Computed values

| Crystal | Space group | Case | Method | Remark | Result |
|---|---|---|---|---|---|
| hexagonal Nb2Mn3Al | P63/mmc | Zr_Nb center, substitution level 1/12 | PBEsol+DMFT | - | long-time d-shell moment in the paramagnet (maximum over sites) 0.898 Bohr magnetons; maximum short-time (τ = 0) d-shell moment 2.186 Bohr magnetons |
| FeRh4Si2 | R-3m | Zn substituting for Fe, 1 in 4 | PBEsol+DMFT | - | long-time d-shell moment in the paramagnet (maximum over sites) 2.815 Bohr magnetons; maximum short-time (τ = 0) d-shell moment 2.970 Bohr magnetons |
| monoclinic tricalcium divanadate | C2/m | Pd_Ca center (site 1 of 2), substitution level 1/12 | PBEsol+DMFT | - | long-time d-shell moment in the paramagnet (maximum over sites) 1.666 Bohr magnetons; maximum short-time (τ = 0) d-shell moment 1.759 Bohr magnetons |
| orthorhombic NbCoP | Pnma | - | PBEsol+DMFT | - | long-time d-shell moment in the paramagnet (maximum over sites) 0.161 Bohr magnetons; maximum short-time (τ = 0) d-shell moment 1.720 Bohr magnetons; quasiparticle mass renormalization 1.260 |
| trigonal RuRh2Co2 | P3m1 | - | PBEsol+DMFT | - | long-time d-shell moment in the paramagnet (maximum over sites) 0.944 Bohr magnetons; maximum short-time (τ = 0) d-shell moment 1.708 Bohr magnetons |
| Mo2GaC | R3m | Mn substituting for Mo (site 1 of 2), 12.5% Mn | PBEsol+DMFT | - | long-time d-shell moment in the paramagnet (maximum over sites) 2.304 Bohr magnetons; maximum short-time (τ = 0) d-shell moment 2.797 Bohr magnetons |
| orthorhombic copper metagermanate | - | Ru_Ge center, doped with 25% ruthenium | PBEsol+DMFT | not the ground state | long-time d-shell moment in the paramagnet (maximum over sites) 0.852 Bohr magnetons; maximum short-time (τ = 0) d-shell moment 1.251 Bohr magnetons |
| cubic PbNbF6 | Fm-3m | vanadium replacing Nb, substitution level 1/4 | PBEsol+DMFT | - | long-time d-shell moment in the paramagnet (maximum over sites) 1.971 Bohr magnetons; maximum short-time (τ = 0) d-shell moment 2.113 Bohr magnetons |